Simulation summary

compound  symmetry  measured  theory  result
Li4MnSnW2O12  P1  -  r2SCAN+U shifted to the HSE06 gap  n(0) 2.26; electronic dielectric constant 5.10; n(589 nm) 2.38; optical birefringence (λ → ∞) 0.024; Δn(589 nm) 0.039; Abbe coefficient 13
trigonal VMg2K3F9  #164  -  r2SCAN+U shifted to the HSE06 gap  n(0) 1.45; electronic dielectric constant 2.09; n(589 nm) 1.45; optical birefringence (λ → ∞) 0.000; Δn(589 nm) 0.001; Abbe coefficient 100
triclinic C22H28MgN2O10  #2  -  r2SCAN+rVV10 shifted to the HSE06 gap  n(0) 1.74; electronic dielectric constant 3.04; n(589 nm) 1.81; optical birefringence (λ → ∞) 0.482; Δn(589 nm) 0.577; Abbe coefficient 14
Na2Sr2US6  C2/m  -  r2SCAN+rVV10 shifted to the HSE06 gap  n(0) 2.22; electronic dielectric constant 4.94; n(589 nm) 2.41; optical birefringence (λ → ∞) 0.096; Δn(589 nm) 0.137; energy at which direct absorption first reaches 1 per micrometre 2.74 eV
orthorhombic InAgLa2Se5  #62  -  r2SCAN+rVV10 shifted to the HSE06 gap  n(0) 3.00; electronic dielectric constant 8.99; n(589 nm) 3.40; optical birefringence (λ → ∞) 0.066; Δn(589 nm) 0.186; energy at which direct absorption first reaches 1 per micrometre 1.63 eV
monoclinic PdAgF4  #15  -  r2SCAN shifted to the HSE06 gap  n(0) 2.14; electronic dielectric constant 4.57; n(589 nm) 2.88; optical birefringence (λ → ∞) 0.210; Δn(589 nm) 0.651; energy at which direct absorption first reaches 1 per micrometre 2.12 eV
olivine Mn2GeS4  -  -  r2SCAN shifted to the HSE06 gap  n(0) 2.49; electronic dielectric constant 6.21; n(589 nm) 2.66; optical birefringence (λ → ∞) 0.142; Δn(589 nm) 0.184; energy at which direct absorption first reaches 1 per micrometre 2.65 eV
triclinic Ag2BaGeSe3S  #1  -  r2SCAN+rVV10 shifted to the HSE06 gap  n(0) 2.59; electronic dielectric constant 6.70; n(589 nm) 2.83; optical birefringence (λ → ∞) 0.176; Δn(589 nm) 0.246; energy at which direct absorption first reaches 1 per micrometre 2.41 eV
orthorhombic Ba2OTe  #63  -  r2SCAN+rVV10 shifted to the HSE06 gap  n(0) 2.18; electronic dielectric constant 4.76; n(589 nm) 2.32; optical birefringence (λ → ∞) 0.019; Δn(589 nm) 0.037; energy at which direct absorption first reaches 1 per micrometre 2.57 eV
ScVO3  Pnma  -  r2SCAN+U shifted to the HSE06 gap  n(0) 2.25; electronic dielectric constant 5.06; n(589 nm) 2.39; optical birefringence (λ → ∞) 0.294; Δn(589 nm) 0.436; energy at which direct absorption first reaches 1 per micrometre 2.75 eV
monoclinic CrInS2  #8  -  r2SCAN shifted to the HSE06 gap  n(0) 3.31; electronic dielectric constant 10.9; n(589 nm) 4.52; optical birefringence (λ → ∞) 0.312; Δn(589 nm) 1.252; energy at which direct absorption first reaches 1 per micrometre 1.82 eV
monoclinic PuHg3Te2F6  #12  -  r2SCAN+rVV10 shifted to the HSE06 gap  n(0) 2.39; electronic dielectric constant 5.73; n(589 nm) 2.56; optical birefringence (λ → ∞) 0.149; Δn(589 nm) 0.162; energy at which direct absorption first reaches 1 per micrometre 2.63 eV
C7H7NO6Zn  C2/c  -  r2SCAN+rVV10 shifted to the HSE06 gap  n(0) 1.72; electronic dielectric constant 2.97; n(589 nm) 1.75; optical birefringence (λ → ∞) 0.317; Δn(589 nm) 0.343; Abbe coefficient 33
orthorhombic BiAsO4  #31  BiAsO4 (β, I41/a): refractive index 2.2 (at 589 nm, only one index listed)  r2SCAN shifted to the HSE06 gap + spin-orbit coupling  n(0) 2.10; electronic dielectric constant 4.40; n(589 nm) 2.18; optical birefringence (λ → ∞) 0.013; Δn(589 nm) 0.007; Abbe coefficient 18
rhombohedral Mn2AgNaCl6  #146  -  r2SCAN+U shifted to the HSE06 gap  n(0) 1.81; electronic dielectric constant 3.26; n(589 nm) 1.84; optical birefringence (λ → ∞) 0.017; Δn(589 nm) 0.018; Abbe coefficient 37
hexagonal Ba4OF6  #186  -  r2SCAN shifted to the HSE06 gap  n(0) 1.60; electronic dielectric constant 2.55; n(589 nm) 1.61; optical birefringence (λ → ∞) 0.003; Δn(589 nm) 0.004; Abbe coefficient 59